Calculated properties

Co<sub>2</sub>NiSiGe (space group P-6m2), Fe<sub>Ni</sub> center, under +1.5% of biaxial strain in the (0001) plane (on the ordered crystal's own axes), 1 in 6 by GGA-PBE -> density of states within about 0.4 eV of the Fermi level 0.935 states/eV per atom, spin polarisation near the Fermi level -39.61 %, net spin moment of the cell 9.441 μB, largest spin moment on one atom 1.048 μB
hafnium zirconium titanium nitride (Hf<sub>2</sub>ZrTiN<sub>4</sub>) (space group R3m), neutral Ti<sub>Hf</sub> center (site 2 of 2), 32-atom cell by GGA-PBEsol -> density of states within about 0.4 eV of the Fermi level 0.347 states/eV per atom
LiLaGa<sub>6</sub> intermetallic (space group P4/mmm) by GGA-PBEsol -> density of states within about 0.4 eV of the Fermi level 0.403 states/eV per atom
YAu<sub>4</sub>Ag intermetallic (space group F-43m), In<sub>Au</sub> center, 1 in 16 by DFT-LDA -> density of states within about 0.4 eV of the Fermi level 0.450 states/eV per atom